Computed values

With r2SCAN meta-GGA, we obtain for P63mc AlN containing 1.3×10²¹ cm⁻³ of O_N substitutional defects (2.78% of N sites) (periodic neutral impurities, r2SCAN lattice of the undoped host, spin-orbit coupling neglected) (remark: the same calculation in HSE06 missed its lab check) a BM shift (undoped host, RBA, same electron density n) of 0.957 eV, a m*_opt (undoped host, rigid bands, same electron concentration) of 0.498 m_0 and an unscreened plasma frequency ħω_p (rigid-band model of the undoped host, same electron density) of 1.92 eV.